{"formula": "Si(100)-(2×1):Cl with one Cl on each dimer atom", "case": "etch step Cl2(g) → Cl (held as an anion, near the surface but with no covalent bond to it) + Cl (on the site's own Si and its neighbour Si), with the surface's Si-Si (the named bond) parted (the first reaction of Cl2 near the Si-Si dimer bond of (*Si)2(*SiCl)SiCl), surface unit cell of 1.18 nm²", "xc": "HSE06-D3(BJ)//r²SCAN+rVV10 with a ωB97M-V cluster correction", "remark": "not checked against measurements", "initial-state adsorption energy E_ads (negative values indicate binding) [eV]": -0.18, "reaction energy from the separated reactants to the product [eV]": 0.08}
{"formula": "amorphous InGaZnO4 with 6.9 OH per nm²", "case": "reaction O-Si(SiCl3)Cl2* + H2O → O-Si(SiCl3)Cl(OH)* + HCl (co-reactant's ligand exchange; following O-H* + Si2Cl6 → O-Si(SiCl3)Cl2* + HCl; the grafted Si is bonded to one O of the surface; SiCl3 = trichlorosilyl), 1.16 nm² cell", "xc": "ωB97M-V//r²SCAN+rVV10", "remark": "not checked against measurements; one patch of a glass that a learned potential made", "binding energy before reaction (negative if bound) [eV]": -0.71, "energy of reaction between isolated reactants and isolated products [eV]": -0.15, "overall reaction energy at the best site found, separated reactants to separated products [eV]": -0.31, "E_rxn with the gaseous product still adsorbed, relative to the separated reactants [eV]": -0.42, "desorption energy of the gaseous product [eV]": 0.28}
{"formula": "H-covered In0.5Ga0.5P(001)-2×2", "case": "reaction Al(CH3)3(g) + H* → Al(CH3)2* + CH4(g) (exchange with a surface group; the molecule's C atom bonds to the surface group's H atom, and the rest of the molecule stays on the surface) at a surface P atom, one H per dimer, 1.28 nm² cell", "xc": "rev-vdW-DF2//r²SCAN+rVV10", "remark": "not checked against measurements; one random arrangement of the alloy", "binding energy before reaction (negative if bound) [eV]": -1.02, "energy of reaction between isolated reactants and isolated products [eV]": -0.92, "E_rxn with the gaseous product still adsorbed, relative to the separated reactants [eV]": -1.11, "desorption energy of the gaseous product [eV]": 0.19}
{"formula": "vicinal 4H-SiC(000-1) surface with bilayer steps and H termination", "case": "reaction CH4(g) + H* → CH3* + H2(g) (exchange with a surface group; the two bonds swap partners) at a surface Si atom at a step's edge, surface cell area 2.62 nm²", "xc": "HSE06-D3(BJ)//r²SCAN+rVV10", "remark": "not checked against measurements", "binding energy before reaction (negative if bound) [eV]": -0.19, "energy of reaction between isolated reactants and isolated products [eV]": 0.37, "E_rxn with the gaseous product still adsorbed, relative to the separated reactants [eV]": 0.31, "desorption energy of the gaseous product [eV]": 0.07}
{"formula": "2×1-reconstructed clean Ge(001) surface at −1.5% biaxial in-plane strain", "case": "reaction GeH4(g) → GeH3* + H* (dissociative adsorption) at the two atoms of one dimer (bare Ge and bare Ge), surface cell area 2.48 nm²", "xc": "rev-vdW-DF2//r²SCAN+rVV10", "remark": "not checked against measurements", "binding energy before reaction (negative if bound) [eV]": -0.30, "reaction energy relative to the separated reactants [eV]": -1.30}
{"formula": "β-Si3N4(0001) with 6.0 NH2 and 6.0 NH per nm²", "case": "reaction N-Hf(NH2)2(NMe2)* + NH3 → N-Hf(NH2)3* + HNMe2 (co-reactant's ligand exchange; following N-H* + Hf(NMe2)4 → N-Hf(NMe2)3* + HNMe2 and then N-Hf(NMe2)3* + NH3 → N-Hf(NH2)(NMe2)2* + HNMe2 and then N-Hf(NH2)(NMe2)2* + NH3 → N-Hf(NH2)2(NMe2)* + HNMe2; the grafted Hf is bonded to one N, one NH and one NH2 of the surface), 1.50 nm² cell", "xc": "ωB97M-V//r²SCAN+rVV10", "remark": "not checked against measurements", "binding energy before reaction (negative if bound) [eV]": -0.69, "energy of reaction between isolated reactants and isolated products [eV]": 0.36, "overall reaction energy at the best site found, separated reactants to separated products [eV]": 0.14, "E_rxn with the gaseous product still adsorbed, relative to the separated reactants [eV]": -0.53, "desorption energy of the gaseous product [eV]": 0.89}
{"formula": "amorphous SiO2 surface bearing 4.1 Si-CH3 groups per square nanometer", "case": "etch step (*O)2Si(CH3)2 + H2O(g) → (*O)Si(CH3)2(OH) + *OH (H2O breaking the Si-O back bond), at the Si atom initially bonded to two O (1.64, 1.65 Å) and two C (1.84, 1.85 Å), 1.64 Å bond cleaved, 1.45 nm² surface cell", "xc": "HSE06-D3(BJ)//r²SCAN+rVV10 with a CCSD(T) cluster correction", "remark": "not checked against measurements; one patch of a glass that a learned potential made; one site of one small amorphous model", "binding energy of the reactant to the surface (negative if bound) [eV]": -0.38}
{"formula": "bare amorphous HfO2", "case": "etch step HBr(g) → Br (on 1 Hf) + H (on 1 O) (HBr splitting its H-Br bond, starting over Hf and O), 1.19 nm² cell", "xc": "RPBE//r²SCAN+rVV10", "remark": "not checked against measurements; one patch of a glass that a learned potential made", "initial-state adsorption energy E_ads (negative values indicate binding) [eV]": 0.11, "reaction energy from the separated reactants to the product [eV]": -1.43}
{"formula": "H/Si(001)-(2×1) surface", "case": "reaction Si2Cl6(g) + H* → SiCl3* + SiHCl3(g) (exchange with a surface group; the two bonds swap partners) at a surface Ge atom next to Si, 2.36 nm² surface cell", "xc": "RPBE//r²SCAN+rVV10", "remark": "not checked against measurements", "initial-state adsorption energy ΔE_ads (negative if energetically favourable) [eV]": 0.59, "E(separated products) − E(separated reactants) [eV]": -0.14, "net energy change for adsorption plus surface reaction, starting from separated reactants and excluding product desorption [eV]": 0.10, "desorption energy of the gas-phase product [eV]": -0.24}
{"formula": "TiN(111), with a full layer of O in the places of the next N, and H on one O in three", "case": "etch step *Ti + *OH + HCl(g) → *Ti-Cl + H2O(g) (HCl turning OH into H2O), 0.93 nm² cell", "xc": "r²SCAN+rVV10", "remark": "not checked against measurements", "initial-state adsorption energy E_ads (negative values indicate binding) [eV]": -0.58, "lowest reaction energy found among the sites, separated reactants to separated products [eV]": 0.05}
{"formula": "α-AlF3(01-12) at the hexacoordinated surface site", "case": "ligand transfer F* + SiCl3(CH3) → Cl* + SiFCl2(CH3), which hands Cl to a top Al atom (originally bonded to 6 F), surface unit cell of 1.92 nm²", "xc": "RPBE//r²SCAN+rVV10", "remark": "not checked against measurements", "initial-state adsorption energy E_ads (negative values indicate binding) [eV]": 0.24, "E_rxn, isolated reactants to isolated products [eV]": -0.03, "energy change from the separated reactants to the products as adsorbed, desorption not included [eV]": -0.16, "product desorption energy [eV]": 0.13}
{"formula": "bare Al(111) facet", "case": "reaction Mo(CO)6 → Mo(CO)5* + CO* (dissociative adsorption), surface cell area 1.10 nm²", "xc": "r²SCAN+rVV10", "remark": "not checked against measurements", "binding energy before reaction (negative if bound) [eV]": -0.36, "reaction energy relative to the separated reactants [eV]": -0.62, "reaction energy ΔE, separated reactants → product, at the most favorable site found [eV]": -0.69}
{"formula": "hydroxylated α-Al2O3(0001), with 15.3 bridging OH per nm²", "case": "reaction O-H* + SiMe3(OMe) → O-SiMe3* + MeOH (first ligand exchange), 1.37 nm² cell", "xc": "HSE06-D3(BJ)//r²SCAN+rVV10", "remark": "not checked against measurements", "binding energy before reaction (negative if bound) [eV]": -0.80, "energy of reaction between isolated reactants and isolated products [eV]": 1.44, "overall reaction energy at the best site found, separated reactants to separated products [eV]": -0.19, "E_rxn with the gaseous product still adsorbed, relative to the separated reactants [eV]": 0.75, "desorption energy of the gaseous product [eV]": 0.70}
{"formula": "diamond(111), with one H on each top C atom", "case": "reaction C-H* + Hf(NMe2)4 → C-Hf(NMe2)3* + HNMe2 (ligand exchange on a hydrogen-ended surface), surface cell area 0.88 nm²", "xc": "RPBE//r²SCAN+rVV10", "remark": "not checked against measurements; crowded by its periodic images", "binding energy before reaction (negative if bound) [eV]": 0.68}
{"formula": "clean (-111) facet of m-ZrO2", "case": "ligand transfer O* + CCl4 → O-CCl3* + Cl*, which hands Cl to a top Zr atom (originally bonded to 6 O), surface unit cell of 1.33 nm²", "xc": "RPBE//r²SCAN+rVV10", "remark": "not checked against measurements", "initial-state adsorption energy E_ads (negative values indicate binding) [eV]": 0.35}
{"formula": "hydroxylated hexagonal La2O3(0001) at a coverage of 10.0 OH per nm²", "case": "reaction OH* + EtSH → SEt* + H2O (surface group's replacement), surface cell area 1.20 nm²", "xc": "RPBE//r²SCAN+rVV10", "remark": "not checked against measurements", "binding energy before reaction (negative if bound) [eV]": 0.08}
{"formula": "uncovered Cu(111) surface", "case": "etch step HCl(g) → Cl (on 3 Cu) + H (on 3 Cu) (HCl breaking its H-Cl bond), surface unit cell of 0.88 nm²", "xc": "RPBE//r²SCAN+rVV10", "remark": "not checked against measurements", "initial-state adsorption energy E_ads (negative values indicate binding) [eV]": 0.12, "reaction energy from the separated reactants to the product [eV]": -0.61}
{"formula": "β-ZrF4(100) plus one ZrF4 formula unit", "case": "ligand transfer F* + SiHCl(CH3)2 → Cl* + SiHF(CH3)2, which hands Cl to the added Zr atom (originally bonded to 6 F), surface unit cell of 1.54 nm²", "xc": "r²SCAN+rVV10", "remark": "not checked against measurements", "initial-state adsorption energy E_ads (negative values indicate binding) [eV]": -0.69, "E_rxn, isolated reactants to isolated products [eV]": -0.12, "energy change from the separated reactants to the products as adsorbed, desorption not included [eV]": -0.94, "product desorption energy [eV]": 0.82}